{"compound": "WMo2Pt2", "space_group": "I4mm", "method": "GGA-PBEsol", "heat of formation [eV per atom]": -0.1}
{"compound": "rhombohedral BiGe6As", "space_group": "R3m", "method": "GGA-PBEsol", "heat of formation [eV per atom]": 0.2}
{"compound": "tetragonal uranium zinc germanide UZn2Ge2", "space_group": "I4/mmm", "method": "HSE", "remark": "doubtful: it includes the strain energy of another functional's geometry", "heat of formation [eV per atom]": -0.3}
{"compound": "rhombohedral zirconium gallium carbide Zr5Ga2C3", "space_group": "R-3m", "method": "HSE", "heat of formation [eV per atom]": -0.9}
{"compound": "Ta2MoSi2C5", "space_group": "P3m1", "method": "GGA-PBEsol", "heat of formation [eV per atom]": 0.1}
{"compound": "tetragonal intermetallic CaAu4In2", "space_group": "I4/mmm", "method": "PET-OMAD-S (machine-learned potential)", "heat of formation [eV per atom]": -0.4}
{"compound": "monoclinic zirconium hafnium molybdenum nitride Zr4HfMoN6", "space_group": "C2/m", "method": "GGA-PBEsol", "heat of formation [eV per atom]": -1.4}
{"compound": "orthorhombic iridium indium boride Ir2InB", "space_group": "Cmcm", "method": "RPA@r2SCAN", "heat of formation [eV per atom]": -0.2}
{"compound": "monoclinic Al4PAsBiSb", "space_group": "Pm", "method": "vdW-DF3-opt2", "remark": "doubtful: it includes the strain energy of another functional's geometry", "heat of formation [eV per atom]": -0.3}
{"compound": "hexagonal barium copper silicide BaCu2Si", "space_group": "P63/mmc", "method": "PET-OMAD-S (machine-learned potential)", "heat of formation [eV per atom]": -0.3}
{"compound": "Na2InGaSe4", "space_group": "Amm2", "method": "MACE-MPA-0 (machine-learned potential)", "heat of formation [eV per atom]": -0.8}
{"compound": "NbFe4Co", "space_group": "F-43m", "method": "HSE", "remark": "doubtful", "heat of formation [eV per atom]": 0.1}
{"compound": "trigonal Re2Pt2Se5Te3", "space_group": "P3m1", "method": "rVV10", "heat of formation [eV per atom]": 0.0}
{"compound": "orthorhombic yttrium manganese germanide YMnGe2", "space_group": "Cmcm", "method": "MACE-MPA-0 (machine-learned potential)", "remark": "not the ground state", "heat of formation [eV per atom]": -0.5}
{"compound": "A15 V3Sn", "space_group": "Pm-3n", "method": "r²SCAN", "heat of formation [eV per atom]": -0.1, "experimental value": "formation enthalpy = -66.9 kJ/mol, or -0.173 eV/atom (cubic, 298 K)"}
{"compound": "orthorhombic ScB2C", "space_group": "Pmma", "method": "mBEEF", "remark": "doubtful: it includes the strain energy of another functional's geometry", "heat of formation [eV per atom]": -0.5}
{"compound": "trigonal TeAsCl", "space_group": "P3m1", "method": "RPA@r2SCAN", "heat of formation [eV per atom]": -0.3}
{"compound": "Ge4SiC5", "space_group": "Cm", "method": "revTPSS", "remark": "doubtful: it includes the strain energy of another functional's geometry", "heat of formation [eV per atom]": 0.5}
{"compound": "AcLaTl2Te3Se", "space_group": "Cm", "system": "Cm order with 50% unlike pairs", "method": "r²SCAN", "heat of formation [eV per atom]": -1.4}
{"compound": "tetragonal intermetallic Mg5PrLu2", "space_group": "I4/mmm", "method": "GGA-PBEsol", "remark": "doubtful: the run may have ended in a false, metastable or unconverged electronic or spin state", "heat of formation [eV per atom]": 0.0}
{"compound": "rhombohedral cadmium aluminum indium sulfide Cd2AlIn3S8", "space_group": "R-3m", "method": "PBEsol+D3(BJ)", "remark": "doubtful: it includes the strain energy of another functional's geometry", "heat of formation [eV per atom]": -0.8}
{"compound": "orthorhombic intermetallic Fe3Co3PdNi5", "space_group": "Pmm2", "method": "LDA", "remark": "doubtful: it includes the strain energy of another functional's geometry", "heat of formation [eV per atom]": 0.0}
{"compound": "Ca4TiSiO8", "space_group": "Cmmm", "method": "WC", "remark": "doubtful: it includes the strain energy of another functional's geometry", "heat of formation [eV per atom]": -3.1}
{"compound": "tetragonal zirconium iron gallium carbide Zr2FeGaC", "space_group": "P4/mmm", "method": "r²SCAN", "remark": "not the ground state", "heat of formation [eV per atom]": -0.5}
{"compound": "orthorhombic intermetallic LaNi2In", "space_group": "Amm2", "method": "SevenNet-l3i5 (machine-learned potential)", "heat of formation [eV per atom]": -0.4}
{"compound": "Pt5Zn", "space_group": "P4/mmm", "method": "OFR2", "heat of formation [eV per atom]": -0.2}
{"compound": "cubic intermetallic CrIr2Sn", "space_group": "Fm-3m", "method": "optB86b-vdW", "remark": "doubtful: it includes the strain energy of another functional's geometry", "heat of formation [eV per atom]": 0.0}
{"compound": "monoclinic lead tin mercury sulfide Pb3Sn2HgS6", "space_group": "C2/m", "method": "r²SCAN", "heat of formation [eV per atom]": -0.5}
{"compound": "monoclinic niobium titanium tin selenide NbTiSn2Se8", "space_group": "C2/m", "method": "HSE", "remark": "doubtful: it includes the strain energy of another functional's geometry", "heat of formation [eV per atom]": -0.7}
{"compound": "hexagonal intermetallic FeGa2Al6", "space_group": "P-62m", "method": "GGA-PBEsol", "heat of formation [eV per atom]": -0.1}
{"compound": "tetragonal yttrium palladium bismuth antimonide Y2Pd12BiSb", "space_group": "I4/mmm", "method": "r²SCAN", "heat of formation [eV per atom]": -0.6}
{"compound": "WCuNi6", "space_group": "P4/mmm", "method": "PET-OMat-S (machine-learned potential)", "heat of formation [eV per atom]": -0.1}